Calculated properties

## unsaturated bond on a Si atom bonded to three O atoms, close to the interface of SiO2 on Si0.5Ge0.5(001) strained to match Si, 3.6 Å into the amorphous SiO2 from interface 2, total charge 0, reaction: Si-H + HF → Si-F + H2
HISS results
remark: one path at one site in one model; the reactants have a lower arrangement; not checked against measurements
initial state (IS) energy with the noninteracting neutral passivated defect and HF gas molecule as the reference: 0.20 eV

## alpha-quartz SiO2, Li(i)-Mg(Si), total magnetization (μB): 2 for q = +1, 1 for q = 0
HISS results
remark: the spin is unsure; such values missed their lab check
free-to-bound emission linewidth at 0 K (electron capture in charge state +1): 0.73 eV

## surface reaction SiH2Cl2* → SiH2Cl* + Cl* over Si-terminated NbSi2(10-12) with a preadsorbed Cl density of 9.1 per nm², supercell area of 1.53 nm²
harmonic transition-state theory on r2SCAN+rVV10//rev-vdW-DF2 results
remark: the same calculation in rev-vdW-DF2 missed its lab check on clean surfaces' barriers; the surface itself rearranges; the layer rearranges into a lower form than its reference; an adsorbed state may be short-lived; it may split as it lands; the layer has a lower arrangement that the search missed; counts from the reactant's rearranged layer; the top may be too high, as its layer is in a higher form than the reactant's; the search may have missed a lower arrangement of the layer; may include a further rebuilding of the surface; only an estimate, as no saddle converged
log10(kf/s⁻¹) at 200 °C: -10.1
log10(kf/s⁻¹) at 300 °C: -6.5
log10(kf/s⁻¹) at 400 °C: -4.1

## wurtzite AlN with Mg and Zr substituting for 25% and 25% of all cations, respectively, and successively filling neighboring (0001) planes, Al24Mg12Zr12N48 cell relaxed to zero stress, spatially uniform P reversal passing through the layered hexagonal configuration
r2SCAN+rVV10 results
transition-state cell volume normalised by the number of cation sites: 23.66 Å3
transition-state c/a ratio: 1.343
calculated band gap Eg (at the transition state): 2.63 eV

## Al3Ir in P63/mmc, suspended (11-20)-oriented film, 0.85 nm in thickness,, 4-layer slab
RPBE on rescaled r2SCAN geometries results
density of states at the Fermi level: 0.277 states/(eV atom)

## In-Ga-Zn oxide (amorphous, 5:1:6 metal atomic ratio), Zn atom (neighbours O at 1.94, 1.98 and 2.03 Å; H at 1.74 Å; nearest metal Zn at 3.01 Å; 1.74 Å from the defect) at an O vacancy holding one H (charge +1; as H on metal; the missing O was bonded to 4 Zn; nearest metals Zn at 1.9 Å, Zn at 1.9 Å, Zn at 1.9 Å, Zn at 2.2 Å and Ga at 3.4 Å)
r2SCAN ΔSCF results
remark: not checked against measurements; a learned potential made the glass; without the cell's charged background, about 0.2 eV higher per unit of positive charge
Zn 2p XPS binding energy shift vs. the mean over Zn atoms in the defect-free film: 0.26 eV

## Ni(CH3N(CH3)CH2CHN(CH3)CH3)* → Ni* + CH3N(CH3)CH2CHN(CH3)CH3* on the Al-terminated NiAl(100) surface
r2SCAN+rVV10//rev-vdW-DF2 results
remark: this method puts whole depositions too far uphill
reaction energy with each species adsorbed separately: 0.12 eV

## reaction Zr(CH3CH(CH2)CH3)I3* + H* → ZrI3* + CH3CH(CH3)CH3* on Al-terminated D023-ZrAl3(110)
rev-vdW-DF2 results
Zr–C distance in the transition state, breaking bond: 2.45 angstrom
C-H bond length in the transition state (forming bond): 1.55 angstrom
ν‡ (magnitude of the imaginary frequency, fixed slab): 859 1/cm
net Bader charge of the adsorbate at the transition state: -1.30 e
zero-point energy correction to the forward activation energy: -0.01 eV

## bixbyite In2O3 in Ia-3, Mo(In)-Mg(In), charge +1, spin 1/2, on the In site with 6 O at a mean 2.18 Å and the In site with 6 O at a mean 2.19 Å, about C1 symmetry, nucleus: O with 1 Mo at 1.97 Å and 3 In at 2.27 to 2.36 Å, 1.97 Å from the atom with the most spin
HSE06 hybrid DFT results
smallest-magnitude principal value of the ¹⁷O hyperfine tensor: 2.56 MHz
principal component of A(¹⁷O) with the second-largest magnitude: 4.80 MHz
oxygen-17 hyperfine interaction tensor eigenvalue farthest from zero: -16.4 MHz
core contribution to the ¹⁷O Fermi contact term: 3.17 MHz

## alpha-Al2O3, Ga(Al)-C(O), lowest formation energy configuration for each q
HSE06 hybrid DFT results
remark: not checked against measurements
ΔEf (q = -2, EF = E_VBM) at a hydrostatic volume change ΔV/V0 = -1.5%: 358 meV
ΔEf (q = -2, EF = E_VBM) at a hydrostatic volume change ΔV/V0 = +1.5%: -357 meV
formation energy at -2% (001) biaxial strain relative to the unstrained crystal, charge state -2, Fermi level at the valence band maximum: 631 meV
formation energy at +2% (001) biaxial strain relative to the unstrained crystal, charge state -2, Fermi level at the valence band maximum: -1063 meV
change in defect formation energy at -1% strain under uniaxial stress along [100] for charge state -2, most favorable orientation, Fermi level at the VBM: 88 meV
change in defect formation energy at +1% strain under uniaxial stress along [100] for charge state -2, most favorable orientation, Fermi level at the VBM: -208 meV

## monoclinic ZrO2, Sr(Zr)-Nb(Zr), charge 0, spin 1/2, about C1 symmetry, nucleus: O with 2 Zr at 2.04 to 2.10 Å, 1 O at 2.09 Å and 1 Sr at 2.38 Å, with the most spin
PBEsol on HSE06 geometries results
remark: this charge is never the stable one
¹⁷O A_iso: -37.6 MHz
¹⁷O anisotropic hfi parameter (A∥ − a)/2: -73.9 MHz
nuclear quadrupole coupling constant of ¹⁷O: -6.97 MHz
net unpaired spin inside the atomic Voronoi polyhedron: 0.470 electrons

## unpassivated MgO(100) surface, etch step SOCl2(g) → Cl (on 1 Mg) + SOCl (on 2 Mg and 1 O), with the surface's Mg-O parted (SOCl2 breaking its S-Cl bond), cell area 1.41 nm²
transition-state theory on RPBE//r2SCAN+rVV10 results
remark: not checked against measurements; a lower path may exist
log10 of the reaction rate per free site in s⁻¹ from the gas phase at 1 Torr and 25 °C: -15.1
log10 of the reaction rate per free site in s⁻¹ from the gas phase at 1 Torr and 250 °C: -8.5
log10 of the reaction rate per free site in s⁻¹ from the gas phase at 1 Torr and 600 °C: -4.7

## HfO2 in Pca21, N on O's site next to Zr on Hf's site, charge 0, spin 1/2, on the O site with 3 Hf at a mean 2.10 Å, about C1 symmetry, nucleus: Hf with 1 N at 2.10 Å and 6 O at 2.11 to 2.24 Å, 2.1 Å from the atom with the most spin
HSE06 hybrid DFT results
remark: the electron may be partly the host's own
net unpaired spin inside the atomic Voronoi polyhedron: -0.002 electrons
integrated s spin density inside the atomic PAW sphere: -0.001 electrons
spin-up minus spin-down p occupation in the atom's PAW sphere: -0.001 electrons
Nd↑ − Nd↓ in the atom's PAW sphere: -0.005 electrons

## Ir(111)-(2×2)-O (fcc hollow, 1/4 ML), gain peak (mostly the bend of CH bonded to two C and Ru; the higher in wavenumber of 2 such) in the infrared difference spectrum (after less before, reacting groups only, field normal to the surface, 20 cm-1 line width) of the step Ru(EtCp)2 → C14H17Ru* + H* (Ru(EtCp)2 dissociates at a C-H bond of an ethyl's CH3), 1.0 nm² surface cell
r2SCAN+rVV10 results
remark: such values missed their lab check in r2SCAN+rVV10; the product may have lower forms
harmonic vibrational frequency: 1055 1/cm

## ZrO2 with the monoclinic P21/c structure and dual cation substitution by Ba (6.25%) and Ta (12.5%), fully relaxed Zr26Ta4Ba2O64 supercell, one special quasi-random structure
HSE06 on r2SCAN+rVV10 geometries results
remark: not checked against measurements
calculated band gap Eg (counting any defect levels): 4.73 eV

## Ca/W co-substituted Pca2₁ Hf0.5Zr0.5O2 (Ca on 3.12% of cation sites, W on 3.12% of cation sites), fully relaxed Hf15Zr15CaWO64 supercell, one special quasi-random structure
r2SCAN+rVV10 results
calculated density: 8.177 g/cm³
ω_eff of the polar phonons: 304 1/cm